First-principles data

## two-atom system of uncharged Rh and La in free space, lowest electronic state found, head-on collision, by centre-of-mass energy
scalar-relativistic MP2 results
remark: not checked against measurements; less sure, as one determinant describes the pair poorly; far from CCSD(T), as second order isn't enough
internuclear separation at closest approach for E = 1 eV: 1.670 Å
internuclear separation at closest approach for E = 3 eV: 1.636 Å
internuclear separation at closest approach for E = 10 eV: 1.546 Å

## alpha-tellurium(IV) oxide, interstitial As atom
r2SCAN meta-GGA results
remark: this charge state isn't settled
dNN(As–O) at q = +5: 1.70 Å
dNN(As–O) at q = +3: 1.79 Å
dNN(As–O) at q = +1: 1.75 Å
dNN(As–O) at q = -1: 1.76 Å

## pentatitanium trisilicide (P6₃/mcm, hexagonal), molybdenum impurity atoms dissolved, rich limits set by the pure elements or spontaneous vacancies, ignoring other compounds
PBEsol on r2SCAN geometries results
remark: the same calculation in r2SCAN missed its lab check; this route is in doubt
equilibrium activation energy Q for diffusion via Ti vacancies in the Ti-rich limit, measured from its lowest-energy site: 6.06 eV
activation energy for Ti-vacancy-mediated diffusion at equilibrium under Si-rich conditions, referenced to the most stable site: 4.72 eV

## TiSi₂ (Strukturbericht C54), (101) twin boundary, S on Ti site, substituting on the most compressed Ti site, one solute atom per 0.80 nm², with a the shortest axis and c the longest
r2SCAN meta-GGA results
remark: not checked against measurements
ΔE_seg from a substitutional site in bulk TiSi₂ (negative = attractive): 0.52 eV

## CH₃NC(CH₃)NCH₂* dissociation to CH₃NC(CH₃)NCH* + H* at the (0001) surface of ruthenium
harmonic transition-state theory on rev-vdW-DF2 results
remark: this method missed its lab check on barriers
log₁₀ of the forward rate constant kf (s⁻¹) at 200 °C: 9.4
log₁₀ of the forward rate constant kf (s⁻¹) at 300 °C: 10.0
log₁₀ of the forward rate constant kf (s⁻¹) at 400 °C: 10.5
log10 of the reverse reaction rate per site in s⁻¹ at unit coverages and 300 °C: 7.2
log10 of the fraction of gas-phase collisions with the surface that lead to reaction at 300 °C: 0.0

## pristine Mo(110) surface, reaction Ti(NMe2)4 → Ti(NMe2)3* + NMe2* (dissociative adsorption), 1.12 nm² cell
transition-state theory on rev-vdW-DF2//r2SCAN+rVV10 results
remark: r2SCAN+rVV10 missed its lab check on barriers
log10(k/s⁻¹) from the adsorbed state at 100 °C: 6.4
log10(k/s⁻¹) from the adsorbed state at 200 °C: 7.7
log10(k/s⁻¹) from the adsorbed state at 300 °C: 8.5
log10(k/s⁻¹) from the adsorbed state at 400 °C: 9.1

## displacement of H₂O from [Fe(H₂O)₆]³⁺ by C₂H₃N₃ to form [Fe(C₂H₃N₃)(H₂O)₅]³⁺ in aqueous solution, ligand, in any protonation state: 1,2,4-triazole
PBE0-D3(BJ)/SMD//B3LYP-D4 with no outer waters results
remark: the same calculation in ωB97M-V/SMD missed its lab check; the method's mean absolute error on like measurements is 8.8 log units
log10 K_assoc at T = 25 °C: 2.5

## borophosphosilicate glass (BPSG) with 3 B and 2 P atoms per 14 Si atoms (Si₂₈B₆P₄O₇₅ cell), one CO2 molecule, at one cell's bottleneck, in a ring of 6 Si, 2 B and 8 O atoms, centred 2.46 Å from the nearest atom of the undisturbed glass, closest contact O to O 2.51 Å
r2SCAN+rVV10 results
remark: not checked against measurements; the glass is a bond-switching model
energy barrier for permeation from the gas phase to the highest saddle point on the most favourable path through the glass: 0.76 eV
migration barrier from the lowest-energy site to the highest saddle point on the most favorable path through the glass: 1.28 eV
zero-point vibrational energy correction to the permeation barrier height: 0.05 eV

## quartz (silicon dioxide) (P3₂21, trigonal), complex of an interstitial H atom and Si-site Hf, charge +1
r2SCAN meta-GGA results
remark: such values missed their lab check; the frozen core may make Si's shifts 10 to 20% too large
initial-state ΔBE(Si 2p) vs. defect-free crystal (single atom at r = 2.6 Å from defect center): 1.49 eV
initial-state ΔBE(Si 2p) vs. defect-free crystal (single atom at r = 3.6 Å from defect center): 0.58 eV
initial-state ΔEB(Si 2p), defective minus perfect crystal, for a single atom 3.9 Å from the defect centre (lower signed value of 2 site types there): 0.86 eV
initial-state ΔEB(Si 2p) w.r.t. perfect crystal (one atom at r = 3.9 Å from defect center, higher-valued of 2 site types at this r): 0.93 eV
initial-state ΔBE(Si 2p) vs. defect-free crystal (single atom at r = 4.1 Å from defect center): 0.56 eV
initial-state ΔBE(Si 2p) vs. defect-free crystal (single atom at r = 4.3 Å from defect center): 0.94 eV

## two-atom system of uncharged Cl and Pd in free space, lowest electronic state found, relative to the separate atoms
scalar-relativistic PBE0 results
remark: not checked against measurements
pair potential V(r) at r = 0.25 Å: 8333.7 eV
pair potential V(r) at r = 0.3 Å: 5539.4 eV
pair potential V(r) at r = 0.35 Å: 3834.3 eV
pair potential V(r) at r = 0.4 Å: 2670.3 eV
pair potential V(r) at r = 0.45 Å: 1914.3 eV
pair potential V(r) at r = 0.5 Å: 1410.3 eV

## low-density amorphous structure of InGaZnO₄ at 4.75 grams per cubic centimetre, Zn atom (neighbours O at 1.86, 1.88 and 1.91 Å; nearest metal Ga at 3.06 Å; 4.64 Å from the defect) at an O vacancy holding two H (charge +1; as H2; the missing O was bonded to 1 Ga and 2 Zn; nearest metals Ga at 1.8 Å, Zn at 2.6 Å, Zn at 2.8 Å, In at 3.1 Å and Ga at 3.7 Å)
LAK on r2SCAN geometries results
remark: not checked against measurements; a learned potential made the glass; the structure isn't a minimum in HSE06; the isotropic part lacks core polarization; this form is never the stable one in HSE06
isotropic HFCC of ⁶⁷Zn: 18.3 MHz
smallest-magnitude ⁶⁷Zn A-tensor principal component: 17.4 MHz
⁶⁷Zn hyperfine principal value (intermediate in magnitude): 18.1 MHz
largest-magnitude ⁶⁷Zn A-tensor principal component: 19.5 MHz

## gas-phase reaction MoBr3 → MoBr2 + Br
a collision-limit estimate on ωB97M(2)//PBE0-D3(BJ) with Lindemann falloff results
remark: not checked against measurements
log10(k_max / s⁻¹) at 300 °C in 100 Pa N₂, with k_max an upper bound on the rate constant: -16.1

## amorphous 2:1:2 indium-gallium-zinc oxide, Zn atom (bonded to 4 O; 3.60 Å from the defect) at an O vacancy (charge 0; the missing O was bonded to 2 In and 2 Zn; nearest metals Zn at 1.6 Å, Zn at 1.7 Å, In at 1.9 Å, In at 2.6 Å and Ga at 3.4 Å)
LAK on r2SCAN geometries results
remark: such values missed their lab check; a learned potential made the glass
⁶⁷Zn quadrupole coupling constant (C_Q): 10.0 MHz

## amorphous 10:1:1 indium-gallium-zinc oxide, O atom (bonded to 2 In and 1 Ga; 2.83 Å from the defect) at an O vacancy holding one H (charge -1; as H on metal; the missing O was bonded to 3 In; nearest metals In at 2.1 Å, In at 2.2 Å, In at 2.3 Å, In at 2.6 Å and In at 3.6 Å)
r2SCAN meta-GGA results
remark: such values missed their lab check; a learned potential made the glass; it may ionize in a larger cell; metals trap two of the electrons, and in HSE06 such forms are almost never as stable as charge +1
C_Q (e²qQ/h) of ¹⁷O: 5.53 MHz
quadrupolar asymmetry: 0.47

## 6-atom Rh nucleus on a W(110) substrate, lowest form found, unreacted with the surface
RPBE results
remark: the same calculation in r2SCAN+rVV10 missed its lab check
island binding energy per atom with respect to well-separated adatoms (> 0 if bound): 0.10 eV
binding energy of one atom to the rest of the adsorbed cluster, relative to an isolated adatom (positive if bound): 0.09 eV
formation energy per atom relative to the bulk metal: -0.87 eV
E_bind per atom, free-atom reference (positive = stable): 5.86 eV
energy to split into supported clusters of 4 and 2 atoms: 0.30 eV
energy to split into supported clusters of 3 and 3 atoms: 0.36 eV

## NH₃/MoSi₂(10-11) (hexagonal phase, Si termination)
rev-vdW-DF2 results
remark: this method missed its lab check on binding energies
ΔG_ads (harmonic approximation, 200 °C, 10 Pa): 0.25 eV
ΔG_ads (harmonic approximation, 300 °C, 10 Pa): 0.48 eV
ΔG_ads (harmonic approximation, 400 °C, 10 Pa): 0.71 eV

## 2H-molybdenum(IV) sulfide (P6₃/mmc, hexagonal), interstitial Ti atom
r2SCAN+rVV10 with HSE06 band edges results
remark: not converged with the cell's size; a lower state may be missing; less sure for a partly filled d or f shell
(+1/0) level relative to the valence band maximum: 1.46 eV
(+1/0) level's depth below the conduction band minimum: 0.02 eV

## V–O bond cleavage in VO(OH)₂-OVO(OH)₂ (a cluster model of V₂O₅) by OH⁻ in aqueous solution, 3 further explicit waters, etchant at 1 mol/L, hydrolysis
r2SCAN-D4/SMD//B3LYP-D4 results
remark: this method missed its lab check; the metal has fewer neighbors than in many solids, so may react far more easily than its film; the metal may hold too few waters; ωB97M-V's barriers on metals are below measured ones; forms with a further bridge, which can be much lower, were left out
effective activation Gibbs energy at 25 °C (maximum rise above the lowest preceding minimum, reactants included): 45.2 kJ/mol
log10 k (Eyring, per bond, k in s⁻¹, 25 °C, 1 M etchant): 4.9

## amorphous TaC with one added Ru atom, relaxed from the largest voids, mean over sites
RPBE on r2SCAN geometries results
remark: not checked against measurements; a learned potential made the glass; the glass settled further at some sites
solution energy relative to bulk Ru: -0.18 eV

## pristine Cu(111), reaction Ru(tmm)(CO)3 → Ru(tmm)(CO)2* + CO* (Ru(tmm)(CO)3 = tricarbonyl(trimethylenemethane)ruthenium) at a full inhibitor layer of pyridine (bound by pyridine → C5H4N* + ½ H2; 4.7 per nm²), 1.48 nm² cell
optB88-vdW//r2SCAN+rVV10 results
remark: not checked against measurements; a higher saddle may lie on the way; a surface atom is drawn up, over an unknown barrier; an unconfirmed saddle
energy of the transition state with respect to the separated reactants: 1.92 eV
transition-state energy relative to the adsorbed state: 2.53 eV
transition-state energy difference between the inhibited and uninhibited surfaces (inhibited − uninhibited, each at its best site): 1.96 eV

## gas-phase reaction Hf(OMe)4 → HfH(OMe)3 + HCHO
PBE0-D3(BJ) results
remark: not checked against measurements; the saddle lies below the separated products
one-step enthalpic barrier at 298 K: 237.1 kJ/mol
single-step entropy of the transition state relative to the reactants at 298 K and 1 bar: 10 J/(mol K)

## exchange reaction TiCl₄(g) + AlH₃(g) → TiHCl₃(g) + AlH₂Cl(g)
ωB97X-D3(BJ) results
length of the reacting Ti–Cl bond in the first reactant: 2.16 Å
Ti-Cl Mayer BO (reacting bond, reactant 1): 1.20
Hirshfeld partial charge on the Ti atom of the first reactant: 0.42 e
d(Al–H) of the reacting bond in the second reactant: 1.59 Å
Mayer bond order (MBO) of the reactive Al–H bond in the second reactant: 0.95
Hirshfeld charge on Al in the second reactant: 0.49 e

## iPrOH adsorbed on bare Co(0001), coverage 1.19 per nm², intact
r2SCAN+rVV10 results
remark: this method missed its lab check
adsorption energy (negative if bound): -0.84 eV

## the reaction NH2N* → NH2* + N* on Ir(211)
rev-vdW-DF2 results
transition-state N–N bond length for the bond being broken: 1.97 Å
abs(ν_imag) at the TS, rigid slab: 357 cm⁻¹
Bader charge on the adsorbate in the transition state (net): -0.61 e
ZPE correction to the forward barrier: -0.06 eV